First-principles data

PBEsol predicts that the (100) surface of LaScAl2O6 (space group Imm2) (7.9 Å film) (remark: doubtful: the cell's symmetry or starting geometry may have kept it from a lower structure) has a conduction band minimum below the vacuum level of 3.26 eV. SevenNet-0 (machine-learned potential) predicts that the (100) surface of Au3CuSn4 (space group C2/m) (16.1 Å film) has a surface energy σ of 0.49 J/m2.